Computed values

* zinc-blende ZnTe (110) with a tetragonal YSi2 (001) overlayer, coincidence cell 2: r²SCAN+rVV10 smallest cross-interface atomic separation 2.31 Å, interfacial dipole shift 0.0814 eV
* orthorhombic ZrGeTe4 (010) with a FeB-type ZrGe (110) overlayer: r²SCAN+rVV10 smallest cross-interface atomic separation 2.63 Å, interfacial dipole shift -0.755 eV
* Fm-3m Au(111) on C2/m MnPS3(001), fit 2: r²SCAN+rVV10 smallest cross-interface atomic separation 3.02 Å, interfacial dipole shift 0.760 eV
* monoclinic ZnSiO3 (100) with a cubic YIr2 (111) overlayer: r²SCAN+rVV10 smallest cross-interface atomic separation 2.26 Å
* cubic CaSe (100) with a tetragonal W5Si3 (100) overlayer: r²SCAN+rVV10 smallest cross-interface atomic separation 2.59 Å, interfacial dipole shift 1.17 eV
* rhombohedral MgPSe3 (0001) with a fcc Ag (111) overlayer: r²SCAN+rVV10 smallest cross-interface atomic separation 2.85 Å, interfacial dipole shift 0.440 eV
* rhombohedral CuRhO2 (10-14) with a rhombohedral AlF3 (10-14) overlayer: r²SCAN+rVV10 smallest cross-interface atomic separation 1.73 Å
* cubic Si (111) with an orthorhombic BaBr2 (101) overlayer: r²SCAN+rVV10 smallest cross-interface atomic separation 2.39 Å
* tetragonal TeO2 (100) with a hexagonal Cr2AlC (0001) overlayer: r²SCAN+rVV10 smallest cross-interface atomic separation 1.63 Å, interfacial dipole shift 0.212 eV
* pyrochlore Ca2Ta2O7 (100) with a monoclinic TaON (100) overlayer: r²SCAN+rVV10 smallest cross-interface atomic separation 1.92 Å, interfacial dipole shift -0.337 eV
* cubic CaO (100) with a cubic CoSi2 (111) overlayer: r²SCAN+rVV10 smallest cross-interface atomic separation 1.78 Å, interfacial dipole shift 3.43 eV
* pyrochlore Gd2Sn2O7 (110) with an orthorhombic Ru2Si (010) overlayer: r²SCAN+rVV10 smallest cross-interface atomic separation 1.66 Å, interfacial dipole shift 1.03 eV
* fluorite CaF2 (110) with an orthorhombic CrB (111) overlayer: r²SCAN+rVV10 smallest cross-interface atomic separation 2.16 Å, interfacial dipole shift 1.68 eV
* orthorhombic Ca3SiO (100) with a C49 ZrSi2 (010) overlayer: r²SCAN+rVV10 smallest cross-interface atomic separation 2.91 Å, interfacial dipole shift 3.16 eV
* rhombohedral LaAlO3 (01-12) with a L12 Ni3Si (100) overlayer: r²SCAN+rVV10 smallest cross-interface atomic separation 1.95 Å
* tetragonal La2O2Te (103) with a CsCl-type PrHg (110) overlayer: r²SCAN+rVV10 smallest cross-interface atomic separation 2.41 Å, interfacial dipole shift 0.872 eV